Computed values

At the PBEsol level, CaPbZr2O6 (Pmm2) shows a mean atomic volume of 14 Å³/atom.